Calculated properties

Crystal & Theory & Remark & Result \\
\hline
HfS2(0001)/KDyS2(10-14) interface & r²SCAN+rVV10 & - & separation work 0.295 J m⁻²; smallest cross-interface atomic separation 3.19 Å; interface dipole potential 0.330 eV \\
Ti3SiC2(0001)/La4Ti3O12(0001) interface & r²SCAN+rVV10 & this method failed a lab check: work of separation & separation work 2.16 J m⁻² \\
Pt3Te4(0001)/bcc W(110) interface & r²SCAN+rVV10 & - & separation work 2.13 J m⁻²; smallest cross-interface atomic separation 2.66 Å; work function of Pt3Te4 minus that of W -0.199 eV \\
AgAlSe2(101)/SrCN2(01-12) interface & r²SCAN+rVV10 & - & separation work 0.918 J m⁻²; smallest cross-interface atomic separation 1.89 Å; interface dipole potential 2.25 eV \\